- rhombohedral KBr₃ (R3̄m): HSE06 calculated bandgap 3.22 eV
- (101̄0)-oriented hexagonal WRu₅ surface (P6̄2m), 12.2 Å thin film: HSE12s calculated bandgap 0.00 eV
- (101̄0)-oriented hexagonal Mg₂Cu₃P surface (P6₃/mmc), 12.9 Å thin film: HSE06 calculated bandgap 0.00 eV
- (1 1 0)-oriented MoSi2-type OsAl₂ surface, 8.9 Å thin film: HSE12 calculated bandgap 0.00 eV
- triclinic Ag₂AlGaSTe₃ (P1): PBE0 calculated bandgap 2.36 eV
- CsNa5As2 (Immm): r²SCAN calculated bandgap 0.33 eV
- (1 1 1)-oriented cubic Rb₂PdF₆ surface (Fm3̄m), 9.9 Å thin film: sX-LDA calculated bandgap 5.29 eV
- (0 0 1)-oriented orthorhombic YNiO₃ perovskite surface, 10.3 Å thin film: HSE06 (remark: doubtful) calculated bandgap 0.36 eV
- FePd4 (I4/m), (110) surface, 8.6 Å film: GGA-PBEsol calculated bandgap 0.00 eV
- (1 1 0)-oriented cubic Ba₂YOsO₆ surface (Fm3̄m), 11.8 Å thin film: HSE06 (remark: not the ground state; doubtful) calculated bandgap 0.73 eV
- (112̄0)-oriented rhombohedral TiPd₄Al₃ surface (R3̄m), 6.5 Å thin film: r²SCAN calculated bandgap 0.00 eV
- orthorhombic ordered Si₀.₅Ge₀.₅ (Pmma): HSEsol+SOC calculated bandgap 0.89 eV [measured: Si0.5Ge0.5 (alloy, amorphous): optical gap = 1.43 eV (film, hydrogenated a-Si,Ge:H, about 50 at.% Ge, magnetron sputtered, Tauc plot)]
- rhombohedral Al₂Mo₄W (R3m): HSE06 calculated bandgap 0.00 eV
- HfTi2Te6 (P-31m), sheet, 2 layers: HSE06+D3(BJ) calculated bandgap 0.00 eV
- arsenopyrite-type FeAsSe: LDA calculated bandgap 0.41 eV [measured: band gap = 0.6 eV (arsenopyrite type, ceramic, thermal gap, from resistivity at 600-900 K, resistivity vs temperature)]
- Sc2NiGa (P4/mmm): HISS calculated bandgap 0.00 eV